Calculated properties

Formula, Symmetry, System, expt., Theory, Result
ordered Mg₀.₅Zn₀.₅O, "P3m1, #156", uniaxially strained by +1.5% along [112̄0], -, PBEsol, wavenumber of the lowest-lying optical phonon at the Brillouin zone centre (negative if imaginary) 130.3 1/cm; ε∞ (isotropic average) 3.817; static refractive index n(0) averaged over directions 1.954
ordered Sn₀.₅Si₀.₅O₂, "Cmmm, #65", +0.5% isotropic strain within the (010) plane, -, PBEsol, wavenumber of the lowest-lying optical phonon at the Brillouin zone centre (negative if imaginary) 144.7 1/cm; ε∞ (isotropic average) 4.128; static refractive index n(0) averaged over directions 2.032
Ba2 O6 Sn1 Zr1, "P4/mmm, #123", -, -, PBE, wavenumber of the lowest-lying optical phonon at the Brillouin zone centre (negative if imaginary) 82.47 1/cm
Al1 H1 O2, "Pmn2₁, #31", at 2.5 GPa, "Al1 H1 O2 (boehmite, Cmcm) at ambient pressure: refractive index = 1.66 (average index)", PBE, wavenumber of the lowest-lying optical phonon at the Brillouin zone centre (negative if imaginary) 275.8 1/cm; ε∞ (isotropic average) 3.191; static refractive index n(0) averaged over directions 1.786
Pd2Si, Fm-3m, "+1.5% biaxial strain in the (001) plane, other dimensions held", -, PET-OMat-S (machine-learned potential), wavenumber of the lowest-lying optical phonon at the Brillouin zone centre (negative if imaginary) 168.1 1/cm
Al1 Ru1, "P4/mmm, #123", lattice fixed to that of RuNi, -, SevenNet-0 (machine-learned potential), wavenumber of the lowest-lying optical phonon at the Brillouin zone centre (negative if imaginary) 247.8 1/cm
Cu1 Ga1 S2, "P4/mmm, #123", -, -, PBE+D3(BJ), wavenumber of the lowest-lying optical phonon at the Brillouin zone centre (negative if imaginary) 72.74 1/cm
Bi1 Cu1, "P6₃/mmc, #194", uniaxially strained by +3.6% along [11̄00], -, PET-MAD-S 1.6 (machine-learned potential), wavenumber of the lowest-lying optical phonon at the Brillouin zone centre (negative if imaginary) 49.83 1/cm